Simulation summary

We ran ωB97X-D3(BJ) on the reactant complex of the gas-phase protolysis MoH2Cp2 + HBr → MoHCp2Br + H2 (in the singlet electronic state) and found that its hydrogen–hydrogen distance for the bond formed by the reaction is 1.64 Å and its H–H Mayer bond order (bond formed in the reaction) is 0.05.